DFT results

| Compound | Symmetry | System | Method | Remark | Result |
|---|---|---|---|---|---|
| trigonal CoNi8CuSn2 | P3m1, trigonal | - | mBEEF | - | density of electronic states g(E) within roughly 0.4 eV on either side of the Fermi level 0.763 states/eV per atom; spin polarization near EF -38.42 %; max. atomic spin moment ms 2.080 μ_B |
| hexagonal Ru3GaGe2 | P6/mmm, hexagonal | P6/mmm configuration, 30% heteroatomic pairs | HSE | - | density of electronic states g(E) within roughly 0.4 eV on either side of the Fermi level 0.681 states/eV per atom |
| monoclinic Ta2MoAl7Co | Cm, monoclinic | - | vdW-DF-C09 | - | density of electronic states g(E) within roughly 0.4 eV on either side of the Fermi level 0.435 states/eV per atom |
| monoclinic TaPt3Se8 | C2/m, monoclinic | +1.6% uniaxial strain parallel to [001] | HSE03 | - | density of electronic states g(E) within roughly 0.4 eV on either side of the Fermi level 0.231 states/eV per atom |
| tetragonal MnIrCoAl | P4/nmm, tetragonal | - | HSE | - | density of electronic states g(E) within roughly 0.4 eV on either side of the Fermi level 0.373 states/eV per atom; spin polarization near EF -32.06 %; max. atomic spin moment ms 3.924 μ_B |
| FeCdGa5 | Ama2 | - | optPBE-vdW | - | density of electronic states g(E) within roughly 0.4 eV on either side of the Fermi level 0.503 states/eV per atom |
| Ta2TiO6 | C2/m | C2/m order with 33% unlike pairs | r²SCAN | - | density of electronic states g(E) within roughly 0.4 eV on either side of the Fermi level 0.328 states/eV per atom; spin polarization near EF 37.42 %; max. atomic spin moment ms 0.650 μ_B; energy measured from that of the C2/m ordering with an unlike-pair fraction of 67% 5.840 meV/atom |
| orthorhombic Pt3Ni2CuAl6 | Cmmm, orthorhombic | biaxially strained by -2.25% in the (001) plane, cell otherwise fixed | r²SCAN | - | density of electronic states g(E) within roughly 0.4 eV on either side of the Fermi level 0.332 states/eV per atom; E(ε) − E(0) 16.95 meV/atom; average in-plane stress (tensile positive) -9.375 GPa |
| rhombohedral B13O2 | R-3m, rhombohedral | - | DFT-LDA | doubtful: the average over energy may be far from the value at the Fermi level itself, and can even change the other way | density of electronic states g(E) within roughly 0.4 eV on either side of the Fermi level 0.182 states/eV per atom |
| orthorhombic Y7Ni2TeSe | Imm2, orthorhombic | +0.5% uniaxial strain parallel to [001] | GGA-PBEsol | doubtful: the average over energy may be far from the value at the Fermi level itself, and can even change the other way | density of electronic states g(E) within roughly 0.4 eV on either side of the Fermi level 0.917 states/eV per atom |
| orthorhombic Mg4La4BiSb3O2 | Amm2, orthorhombic | - | GGA-PBEsol | - | density of electronic states g(E) within roughly 0.4 eV on either side of the Fermi level 0.461 states/eV per atom; modulus of rigidity (Hill average) 40.27 GPa; isotropic Young's modulus in the Voigt–Reuss–Hill (VRH) scheme 101.4 GPa; Voigt-Reuss-Hill Poisson ratio ν_VRH 0.259; polycrystalline longitudinal elastic wave velocity vl 4.375 km/s; polycrystalline shear wave velocity 2.496 km/s |
| orthorhombic Sc3Zn4Si4 | Immm, orthorhombic | - | GAM | - | density of electronic states g(E) within roughly 0.4 eV on either side of the Fermi level 0.486 states/eV per atom |
| tetragonal Ba3Sc2Cr2As2O5 | I4/mmm, tetragonal | -3% (100) biaxial strain | r²SCAN | - | density of electronic states g(E) within roughly 0.4 eV on either side of the Fermi level 0.258 states/eV per atom; max. atomic spin moment ms 3.407 μ_B; E(ε) − E(0) 12.84 meV/atom; average in-plane stress (tensile positive) -4.067 GPa |
| LaFe3Ge2 | P63/mmc | no spin | GGA-PBEsol | - | density of electronic states g(E) within roughly 0.4 eV on either side of the Fermi level 1.454 states/eV per atom; ΔE relative to the FM-initialized calculation 291.7 meV per Fe atom |
| monoclinic CaGaP2O8 | C2/m, monoclinic | - | AM05 | - | density of electronic states g(E) within roughly 0.4 eV on either side of the Fermi level 0.574 states/eV per atom |
| monoclinic FeCoPd4Ni5 | Cm, monoclinic | +1.5% (001) biaxial strain | GGA-PBEsol | - | density of electronic states g(E) within roughly 0.4 eV on either side of the Fermi level 1.146 states/eV per atom; spin polarization near EF -58.13 %; max. atomic spin moment ms 2.951 μ_B; E(ε) − E(0) 5.237 meV/atom; average in-plane stress (tensile positive) 4.470 GPa |